Calculations on a Zn atom (neighbours O at 1.89, 1.94, 2.00 and 2.05 Å; nearest metal Zn at 2.86 Å; 2.51 Å from the defect) at interstitial H (charge 0; as H on metal; nearest metals Zn at 1.7 Å, Zn at 1.8 Å, Zn at 2.5 Å, Zn at 2.8 Å and Zn at 2.8 Å) in amorphous In-Zn mixed oxide with a molar In-to-Zn ratio of 1:3 with r2SCAN (remark: a learned potential made the glass; the structure isn't a minimum in HSE06; the isotropic part lacks core polarization; this form is never the stable one in HSE06) yield a ⁶⁷Zn isotropic hyperfine parameter A$_{iso}$ of -7.3 MHz, a zinc-67 principal hyperfine parameter A of smallest magnitude of -5.8 MHz, a ⁶⁷Zn hyperfine coupling A$_{yy}$ (intermediate-magnitude principal value) of -6.7 MHz and a ⁶⁷Zn hyperfine coupling A$_{zz}$ (largest-magnitude principal value) of -9.2 MHz.

With HSE06 on r2SCAN geometries, we obtain for a Zn atom (neighbours O at 1.90, 1.92 and 1.94 Å; nearest metal Zn at 2.91 Å; 2.16 Å from the defect) at an O vacancy (charge +1; the missing O was bonded to 1 In, 1 Ga and 1 Zn; nearest metals In at 1.9 Å, Zn at 2.2 Å, Ga at 2.8 Å, Zn at 3.1 Å and Zn at 3.3 Å) in a-InGaZnO (In:Ga:Zn = 1:1:4) (remark: not checked against measurements; a learned potential made the glass; it may ionize in a larger cell; the isotropic part lacks core polarization; this form is never the stable one in HSE06) a ⁶⁷Zn isotropic hyperfine parameter A$_{iso}$ of 29.1 MHz, a zinc-67 principal hyperfine parameter A of smallest magnitude of 27.1 MHz, a ⁶⁷Zn hyperfine coupling A$_{yy}$ (intermediate-magnitude principal value) of 28.2 MHz and a ⁶⁷Zn hyperfine coupling A$_{zz}$ (largest-magnitude principal value) of 32.1 MHz.

Calculations on a Zn atom (neighbours O at 1.91, 1.95, 1.95 and 1.99 Å; nearest metal Zn at 2.86 Å; 6.14 Å from the defect) at an O vacancy holding one H (charge 0; as H on metal; the missing O was bonded to 2 Ga; nearest metals Ga at 1.8 Å, Ga at 2.5 Å, Zn at 2.7 Å, Ga at 2.8 Å and Zn at 3.0 Å) in a-InGaZnO (In:Ga:Zn = 1:4:1) with LAK on r2SCAN geometries (remark: not checked against measurements; a learned potential made the glass; the isotropic part lacks core polarization; this form is never the stable one in HSE06) yield a ⁶⁷Zn isotropic hyperfine parameter A$_{iso}$ of 9.7 MHz, a zinc-67 principal hyperfine parameter A of smallest magnitude of 9.0 MHz, a ⁶⁷Zn hyperfine coupling A$_{yy}$ (intermediate-magnitude principal value) of 9.2 MHz and a ⁶⁷Zn hyperfine coupling A$_{zz}$ (largest-magnitude principal value) of 11.0 MHz.

With LAK on r2SCAN geometries, we obtain for a Zn atom (neighbours O at 1.88, 1.91 and 1.97 Å; nearest metal Ga at 2.88 Å; 2.0 Å from the defect) at an O vacancy (charge +1; the missing O was bonded to 1 Ga and 3 Zn; nearest metals Ga at 1.6 Å, Zn at 2.0 Å, Zn at 2.1 Å, Zn at 2.3 Å and Zn at 3.3 Å) in a-InGaZnO (In:Ga:Zn = 1:1:2) (remark: not checked against measurements; a learned potential made the glass; the isotropic part lacks core polarization; this form is never the stable one in HSE06) a ⁶⁷Zn isotropic hyperfine parameter A$_{iso}$ of 12.8 MHz, a zinc-67 principal hyperfine parameter A of smallest magnitude of 4.9 MHz, a ⁶⁷Zn hyperfine coupling A$_{yy}$ (intermediate-magnitude principal value) of 10.1 MHz and a ⁶⁷Zn hyperfine coupling A$_{zz}$ (largest-magnitude principal value) of 23.4 MHz.

Calculations on a Zn atom (neighbours O at 1.94, 1.96, 2.01 and 2.03 Å; H at 1.80 Å; nearest metal Zn at 2.85 Å; 1.8 Å from the defect) at interstitial H (charge 0; as H on metal; nearest metals Zn at 1.8 Å, Zn at 1.8 Å, In at 2.1 Å, Zn at 2.9 Å and In at 3.5 Å) in a-InGaZnO (In:Ga:Zn = 5:1:6) with HSE06 on r2SCAN geometries (remark: a learned potential made the glass; the structure isn't a minimum in HSE06; the isotropic part lacks core polarization; this form is never the stable one in HSE06) yield a ⁶⁷Zn isotropic hyperfine parameter A$_{iso}$ of -48.3 MHz, a zinc-67 principal hyperfine parameter A of smallest magnitude of -37.4 MHz, a ⁶⁷Zn hyperfine coupling A$_{yy}$ (intermediate-magnitude principal value) of -47.9 MHz and a ⁶⁷Zn hyperfine coupling A$_{zz}$ (largest-magnitude principal value) of -59.6 MHz.

With HSE06 on r2SCAN geometries, we obtain for a Zn atom (neighbours O at 1.94, 1.97, 1.98 and 2.00 Å; nearest metal Zn at 2.94 Å; 2.9 Å from the defect) at interstitial H (charge 0; as H on metal; nearest metals Zn at 2.0 Å, Zn at 2.1 Å, Ga at 2.8 Å, Zn at 2.9 Å and Ga at 3.0 Å) in a-InGaZnO (In:Ga:Zn = 2:2:1) (remark: a learned potential made the glass; the isotropic part lacks core polarization; this form is never the stable one in HSE06) a ⁶⁷Zn isotropic hyperfine parameter A$_{iso}$ of -3.9 MHz, a zinc-67 principal hyperfine parameter A of smallest magnitude of -3.8 MHz, a ⁶⁷Zn hyperfine coupling A$_{yy}$ (intermediate-magnitude principal value) of -4.0 MHz and a ⁶⁷Zn hyperfine coupling A$_{zz}$ (largest-magnitude principal value) of -4.0 MHz.

With r2SCAN, we obtain for a Zn atom (neighbours O at 1.96, 1.97, 1.97 and 2.08 Å; H at 1.73 Å; nearest metal Zn at 2.79 Å; 1.73 Å from the defect) at interstitial H (charge 0; as H on metal; nearest metals Zn at 1.7 Å, Zn at 1.8 Å, In at 2.4 Å, Zn at 2.5 Å and In at 3.2 Å) in InGaZnO$_4$ in the amorphous phase (remark: a learned potential made the glass; the isotropic part lacks core polarization; this form is never the stable one in HSE06) a ⁶⁷Zn isotropic hyperfine parameter A$_{iso}$ of -38.0 MHz, a zinc-67 principal hyperfine parameter A of smallest magnitude of -25.7 MHz, a ⁶⁷Zn hyperfine coupling A$_{yy}$ (intermediate-magnitude principal value) of -35.8 MHz and a ⁶⁷Zn hyperfine coupling A$_{zz}$ (largest-magnitude principal value) of -52.5 MHz.

With LAK on r2SCAN geometries, we obtain for a Zn atom (neighbours O at 1.93, 1.97 and 1.99 Å; H at 1.80 Å; nearest metal Zn at 2.98 Å; 1.8 Å from the defect) at an O vacancy holding two H (charge +1; as two H on metals; the missing O was bonded to 2 Ga and 1 Zn; nearest metals Ga at 2.0 Å, Zn at 2.0 Å, Ga at 2.4 Å, Zn at 3.1 Å and Ga at 3.2 Å) in amorphous Ga-Zn oxide (Ga:Zn = 1:1) (remark: a learned potential made the glass; the structure isn't a minimum in HSE06; the isotropic part lacks core polarization; this form is never the stable one in HSE06) a ⁶⁷Zn isotropic hyperfine parameter A$_{iso}$ of 114 MHz, a zinc-67 principal hyperfine parameter A of smallest magnitude of 104 MHz, a ⁶⁷Zn hyperfine coupling A$_{yy}$ (intermediate-magnitude principal value) of 108 MHz and a ⁶⁷Zn hyperfine coupling A$_{zz}$ (largest-magnitude principal value) of 130 MHz.

With HSE06 on r2SCAN geometries, we obtain for a Zn atom (neighbours O at 1.92, 1.93, 1.98 and 2.16 Å; nearest metal Ga at 2.86 Å; 5.1 Å from the defect) at an O vacancy (charge +1; the missing O was bonded to 1 Ga and 3 Zn; nearest metals Ga at 1.6 Å, Zn at 2.3 Å, Zn at 2.4 Å, Zn at 2.5 Å and Ga at 3.5 Å) in amorphous Ga-Zn mixed oxide with a molar Ga-to-Zn ratio of 1:2 (remark: not checked against measurements; a learned potential made the glass; the isotropic part lacks core polarization; this form is never the stable one in HSE06) a ⁶⁷Zn isotropic hyperfine parameter A$_{iso}$ of 9.1 MHz, a zinc-67 principal hyperfine parameter A of smallest magnitude of 8.2 MHz, a ⁶⁷Zn hyperfine coupling A$_{yy}$ (intermediate-magnitude principal value) of 8.6 MHz and a ⁶⁷Zn hyperfine coupling A$_{zz}$ (largest-magnitude principal value) of 10.4 MHz.

Calculations on a Zn atom (neighbours O at 1.94, 2.04, 2.10 and 2.10 Å; nearest metal Ga at 2.81 Å; 3.31 Å from the defect) at an O vacancy holding one H (charge 0; as H on metal; the missing O was bonded to 2 In and 1 Ga; nearest metals Ga at 1.9 Å, In at 2.0 Å, In at 2.3 Å, Ga at 3.3 Å and Zn at 3.4 Å) in a-InGaZnO (In:Ga:Zn = 3:2:1) with LAK on r2SCAN geometries (remark: not checked against measurements; a learned potential made the glass; it may ionize in a larger cell; the isotropic part lacks core polarization; this form is never the stable one in HSE06) yield a ⁶⁷Zn isotropic hyperfine parameter A$_{iso}$ of 47.4 MHz, a zinc-67 principal hyperfine parameter A of smallest magnitude of 41.1 MHz, a ⁶⁷Zn hyperfine coupling A$_{yy}$ (intermediate-magnitude principal value) of 42.6 MHz and a ⁶⁷Zn hyperfine coupling A$_{zz}$ (largest-magnitude principal value) of 58.6 MHz.

With r2SCAN, we obtain for a Zn atom (neighbours O at 1.91, 2.00, 2.03 and 2.43 Å; H at 1.81 Å; nearest metal Ga at 2.98 Å; 1.81 Å from the defect) at interstitial H (charge 0; as H on metal; nearest metals Zn at 1.8 Å, Zn at 2.3 Å, Zn at 2.3 Å, Ga at 2.3 Å and Ga at 2.5 Å) in amorphous In-Ga-Zn oxide (In:Ga:Zn = 4:1:1) (remark: a learned potential made the glass; the structure isn't a minimum in HSE06; the isotropic part lacks core polarization; this form is never the stable one in HSE06) a ⁶⁷Zn isotropic hyperfine parameter A$_{iso}$ of 21.7 MHz, a zinc-67 principal hyperfine parameter A of smallest magnitude of 11.6 MHz, a ⁶⁷Zn hyperfine coupling A$_{yy}$ (intermediate-magnitude principal value) of 13.8 MHz and a ⁶⁷Zn hyperfine coupling A$_{zz}$ (largest-magnitude principal value) of 39.7 MHz.

With r2SCAN, we obtain for a Zn atom (neighbours O at 1.92, 1.97 and 1.98 Å; nearest metal Zn at 2.99 Å; 1.75 Å from the defect) at an O vacancy (charge +1; the missing O was bonded to 1 Ga and 2 Zn; nearest metals Zn at 1.8 Å, Ga at 1.8 Å, Ga at 2.8 Å, Zn at 2.9 Å and Zn at 3.4 Å) in a-InGaZnO (In:Ga:Zn = 1:3:6) (remark: not checked against measurements; a learned potential made the glass; it may ionize in a larger cell; the isotropic part lacks core polarization; this form is never the stable one in HSE06) a ⁶⁷Zn isotropic hyperfine parameter A$_{iso}$ of 249 MHz, a zinc-67 principal hyperfine parameter A of smallest magnitude of 240 MHz, a ⁶⁷Zn hyperfine coupling A$_{yy}$ (intermediate-magnitude principal value) of 241 MHz and a ⁶⁷Zn hyperfine coupling A$_{zz}$ (largest-magnitude principal value) of 265 MHz.

With HSE06 on r2SCAN geometries, we obtain for a Zn atom (neighbours O at 1.96, 2.02 and 2.04 Å; nearest metal Zn at 2.78 Å; 1.72 Å from the defect) with the most spin in its sphere at an O vacancy (charge +1; the missing O was bonded to 1 In and 2 Zn; nearest metals Zn at 1.7 Å, Zn at 1.9 Å, In at 2.4 Å, In at 3.4 Å and Zn at 3.6 Å) in amorphous In-Zn mixed oxide with a molar In-to-Zn ratio of 1:1 (remark: not checked against measurements; a learned potential made the glass; it may ionize in a larger cell; the isotropic part lacks core polarization; this form is never the stable one in HSE06) a ⁶⁷Zn isotropic hyperfine parameter A$_{iso}$ of 394 MHz, a zinc-67 principal hyperfine parameter A of smallest magnitude of 383 MHz, a ⁶⁷Zn hyperfine coupling A$_{yy}$ (intermediate-magnitude principal value) of 384 MHz and a ⁶⁷Zn hyperfine coupling A$_{zz}$ (largest-magnitude principal value) of 416 MHz.

With r2SCAN, we obtain for a Zn atom (neighbours O at 1.89, 1.92 and 2.09 Å; nearest metal Ga at 2.92 Å; 2.3 Å from the defect) at an O vacancy (charge +1; the missing O was bonded to 2 In and 2 Zn; nearest metals In at 1.9 Å, In at 2.3 Å, Zn at 2.3 Å, Zn at 2.4 Å and Zn at 3.4 Å) in a-InGaZnO (In:Ga:Zn = 1:3:2) (remark: not checked against measurements; a learned potential made the glass; the isotropic part lacks core polarization; this form is never the stable one in HSE06) a ⁶⁷Zn isotropic hyperfine parameter A$_{iso}$ of 74.6 MHz, a zinc-67 principal hyperfine parameter A of smallest magnitude of 70.4 MHz, a ⁶⁷Zn hyperfine coupling A$_{yy}$ (intermediate-magnitude principal value) of 72.5 MHz and a ⁶⁷Zn hyperfine coupling A$_{zz}$ (largest-magnitude principal value) of 80.9 MHz.

Calculations on a Zn atom (neighbours O at 1.90, 1.91, 2.07 and 2.42 Å; nearest metal Zn at 2.85 Å; 2.22 Å from the defect) at an O vacancy (charge +1; the missing O was bonded to 1 In, 1 Ga and 2 Zn; nearest metals Ga at 1.9 Å, Zn at 2.2 Å, Zn at 2.2 Å, In at 2.9 Å and Ga at 3.2 Å) in a-InGaZnO (In:Ga:Zn = 4:2:3) with HSE06 on r2SCAN geometries (remark: not checked against measurements; a learned potential made the glass; the isotropic part lacks core polarization; this form is never the stable one in HSE06) yield a ⁶⁷Zn isotropic hyperfine parameter A$_{iso}$ of 46.9 MHz, a zinc-67 principal hyperfine parameter A of smallest magnitude of 42.1 MHz, a ⁶⁷Zn hyperfine coupling A$_{yy}$ (intermediate-magnitude principal value) of 42.7 MHz and a ⁶⁷Zn hyperfine coupling A$_{zz}$ (largest-magnitude principal value) of 55.9 MHz.

Calculations on a Zn atom (neighbours O at 1.94, 1.97, 1.97 and 2.03 Å; nearest metal Zn at 2.74 Å; 4.12 Å from the defect) at an O vacancy (charge +1; the missing O was bonded to 1 In and 2 Ga; nearest metals Ga at 1.8 Å, In at 2.3 Å, Ga at 2.6 Å, Ga at 3.4 Å and Ga at 3.8 Å) in a-InGaZnO (In:Ga:Zn = 2:3:1) with r2SCAN (remark: not checked against measurements; a learned potential made the glass; the isotropic part lacks core polarization; this form is never the stable one in HSE06) yield a ⁶⁷Zn isotropic hyperfine parameter A$_{iso}$ of 30.3 MHz, a zinc-67 principal hyperfine parameter A of smallest magnitude of 29.4 MHz, a ⁶⁷Zn hyperfine coupling A$_{yy}$ (intermediate-magnitude principal value) of 29.5 MHz and a ⁶⁷Zn hyperfine coupling A$_{zz}$ (largest-magnitude principal value) of 32.1 MHz.

With HSE06 on r2SCAN geometries, we obtain for a Zn atom (neighbours O at 1.92, 1.94, 2.06 and 2.09 Å; H at 1.94 Å; nearest metal Zn at 2.71 Å; 1.94 Å from the defect) at interstitial H (charge 0; as H on metal; nearest metals Zn at 1.8 Å, Zn at 1.8 Å, Zn at 1.9 Å, Zn at 2.8 Å and In at 3.2 Å) in amorphous In-Zn oxide (In:Zn = 1:2) (remark: a learned potential made the glass; the isotropic part lacks core polarization; this form is never the stable one in HSE06) a ⁶⁷Zn isotropic hyperfine parameter A$_{iso}$ of -20.8 MHz, a zinc-67 principal hyperfine parameter A of smallest magnitude of -14.2 MHz, a ⁶⁷Zn hyperfine coupling A$_{yy}$ (intermediate-magnitude principal value) of -23.1 MHz and a ⁶⁷Zn hyperfine coupling A$_{zz}$ (largest-magnitude principal value) of -25.2 MHz.

With LAK on r2SCAN geometries, we obtain for a Zn atom (neighbours O at 1.91, 1.95 and 1.95 Å; nearest metal Zn at 2.77 Å; 3.96 Å from the defect) at an O vacancy holding one H (charge 0; as H on metal; the missing O was bonded to 4 Zn; nearest metals Zn at 1.8 Å, Zn at 1.8 Å, Zn at 2.2 Å, Zn at 2.7 Å and Zn at 3.3 Å) in amorphous Ga-Zn oxide (Ga:Zn = 1:5) (remark: not checked against measurements; a learned potential made the glass; it may ionize in a larger cell; the isotropic part lacks core polarization; this form is never the stable one in HSE06) a ⁶⁷Zn isotropic hyperfine parameter A$_{iso}$ of 174 MHz, a zinc-67 principal hyperfine parameter A of smallest magnitude of 163 MHz, a ⁶⁷Zn hyperfine coupling A$_{yy}$ (intermediate-magnitude principal value) of 164 MHz and a ⁶⁷Zn hyperfine coupling A$_{zz}$ (largest-magnitude principal value) of 196 MHz.

With r2SCAN, we obtain for a Zn atom (neighbours O at 1.92, 1.96, 1.97 and 2.10 Å; nearest metal Ga at 2.89 Å; 4.57 Å from the defect) at an O vacancy (charge +1; the missing O was bonded to 1 In and 2 Ga; nearest metals Ga at 1.7 Å, In at 2.7 Å, Ga at 2.9 Å, Ga at 3.0 Å and Zn at 3.1 Å) in amorphous In-Ga-Zn oxide (In:Ga:Zn = 1:2:1) (remark: not checked against measurements; a learned potential made the glass; the isotropic part lacks core polarization; this form is never the stable one in HSE06) a ⁶⁷Zn isotropic hyperfine parameter A$_{iso}$ of 11.2 MHz, a zinc-67 principal hyperfine parameter A of smallest magnitude of 10.3 MHz, a ⁶⁷Zn hyperfine coupling A$_{yy}$ (intermediate-magnitude principal value) of 10.7 MHz and a ⁶⁷Zn hyperfine coupling A$_{zz}$ (largest-magnitude principal value) of 12.5 MHz.

Calculations on a Zn atom (neighbours O at 1.90, 1.96 and 1.96 Å; nearest metal Zn at 2.69 Å; 2.03 Å from the defect) at an O vacancy (charge +1; the missing O was bonded to 4 Zn; nearest metals Zn at 1.8 Å, Zn at 1.9 Å, Zn at 2.0 Å, Zn at 2.5 Å and Zn at 3.2 Å) in amorphous In-Zn mixed oxide with a molar In-to-Zn ratio of 1:5 with LAK on r2SCAN geometries (remark: not checked against measurements; a learned potential made the glass; the isotropic part lacks core polarization; this form is never the stable one in HSE06) yield a ⁶⁷Zn isotropic hyperfine parameter A$_{iso}$ of 89.0 MHz, a zinc-67 principal hyperfine parameter A of smallest magnitude of 81.0 MHz, a ⁶⁷Zn hyperfine coupling A$_{yy}$ (intermediate-magnitude principal value) of 83.0 MHz and a ⁶⁷Zn hyperfine coupling A$_{zz}$ (largest-magnitude principal value) of 103 MHz.

Calculations on a Zn atom (neighbours O at 1.88, 1.98 and 2.04 Å; nearest metal In at 2.95 Å; 2.06 Å from the defect) at an O vacancy (charge +1; the missing O was bonded to 1 In, 1 Ga and 2 Zn; nearest metals Ga at 2.0 Å, Zn at 2.1 Å, Zn at 2.3 Å, In at 2.6 Å and Ga at 3.3 Å) in a-InGaZnO (In:Ga:Zn = 3:1:2) with HSE06 on r2SCAN geometries (remark: not checked against measurements; a learned potential made the glass; the isotropic part lacks core polarization; this form is never the stable one in HSE06) yield a ⁶⁷Zn isotropic hyperfine parameter A$_{iso}$ of 180 MHz, a zinc-67 principal hyperfine parameter A of smallest magnitude of 172 MHz, a ⁶⁷Zn hyperfine coupling A$_{yy}$ (intermediate-magnitude principal value) of 174 MHz and a ⁶⁷Zn hyperfine coupling A$_{zz}$ (largest-magnitude principal value) of 195 MHz.

With LAK on r2SCAN geometries, we obtain for a Zn atom (neighbours O at 1.93, 1.94 and 1.97 Å; nearest metal Ga at 2.95 Å; 2.34 Å from the defect) at an O vacancy (charge +1; the missing O was bonded to 2 Ga and 1 Zn; nearest metals Ga at 1.5 Å, Zn at 2.3 Å, Ga at 2.4 Å, Ga at 3.0 Å and Zn at 3.5 Å) in amorphous Ga-Zn oxide (Ga:Zn = 5:1) (remark: not checked against measurements; a learned potential made the glass; the isotropic part lacks core polarization; this form is never the stable one in HSE06) a ⁶⁷Zn isotropic hyperfine parameter A$_{iso}$ of 22.3 MHz, a zinc-67 principal hyperfine parameter A of smallest magnitude of 18.4 MHz, a ⁶⁷Zn hyperfine coupling A$_{yy}$ (intermediate-magnitude principal value) of 20.4 MHz and a ⁶⁷Zn hyperfine coupling A$_{zz}$ (largest-magnitude principal value) of 28.1 MHz.

Calculations on a Zn atom (neighbours O at 1.86, 1.91 and 1.99 Å; H at 1.71 Å; nearest metal Zn at 2.69 Å; 1.71 Å from the defect) at interstitial H (charge 0; as H on metal; nearest metals Zn at 1.7 Å, Zn at 1.8 Å, Zn at 2.1 Å, Zn at 3.5 Å and Ga at 3.5 Å) in a-InGaZnO (In:Ga:Zn = 2:1:3) with r2SCAN (remark: a learned potential made the glass; the structure isn't a minimum in HSE06; the isotropic part lacks core polarization; this form is never the stable one in HSE06) yield a ⁶⁷Zn isotropic hyperfine parameter A$_{iso}$ of -22.3 MHz, a zinc-67 principal hyperfine parameter A of smallest magnitude of -8.1 MHz, a ⁶⁷Zn hyperfine coupling A$_{yy}$ (intermediate-magnitude principal value) of -26.7 MHz and a ⁶⁷Zn hyperfine coupling A$_{zz}$ (largest-magnitude principal value) of -32.1 MHz.